Simulation summary

r2SCAN+rVV10 shifted to the HSE06 gap gives PbPaCl6 (P-31c, No. 163) a long-wavelength index of refraction of 1.83, an optical permittivity ε_opt of 3.36, an index of refraction at 589 nm of 1.87, a long-wavelength refractive-index anisotropy of 0.002, a birefringence value (Δn) at λ = 589 nm of 0.003 and an Abbe coefficient of 35.

r2SCAN meta-GGA gives HoNi5Ge3 (Pnma) a mean atomic volume of 13.6 Å³ per atom.